* SnGe₃Si₂N₈ (Pm, monoclinic): SevenNet-l3i5 (machine-learned potential) Voigt–Reuss–Hill shear modulus 68.71 GPa, E_VRH 177.2 GPa, νH 0.289, theoretical Vickers hardness (Hv, empirical model) 10.38 GPa, longitudinal wave speed cL in a polycrystal 6.982 km s⁻¹, transverse sound velocity vt of the polycrystalline aggregate 3.802 km s⁻¹
* Zr₄CoHg (I422, tetragonal): MACE-MPA-0 (machine-learned potential) Voigt–Reuss–Hill shear modulus 20.05 GPa, E_VRH 56.80 GPa, C11 139.7 GPa, C12 117.3 GPa, C13 86.56 GPa, C33 160.8 GPa
* Si-I: DFT-PBE Voigt–Reuss–Hill shear modulus 62.69 GPa, E_VRH 152.3 GPa, C11 153.2 GPa, C12 56.80 GPa, C44 74.76 GPa [observed: shear modulus = 64.1 GPa, Young's modulus = 160 GPa (300 K, nominal value), C11 = 165.7 GPa (single crystal, 298 K, adiabatic), C12 = 63.9 GPa (diamond, 300 K), C44 = 79.6 GPa (single crystal, 298 K, adiabatic)]
* ordered Ta₀.₈₇₅Nb₀.₁₂₅C (C2/m, monoclinic): PET-OMat-S (machine-learned potential) Voigt–Reuss–Hill shear modulus 175.1 GPa, E_VRH 443.0 GPa